Formula	Theory	Length of the breaking Sc-Cl bond in the transition state [Å]	Al-Cl bond length in the transition state (forming bond) [Å]	Modulus of the imaginary harmonic frequency of the transition structure on a rigid slab [1/cm]	net atomic Bader charges summed over the adsorbate in the transition state [e]	ZPE correction to E_a,fwd [eV]
surface reaction Al(N(CH3)2)3(ads) + ScCl3(ads) → Al(N(CH3)2)3Cl(ads) + ScCl2(ads) on Al/Sc-terminated Al3Sc(111)	rev-vdW-DF2	4.26	2.73	70	-1.16	0.03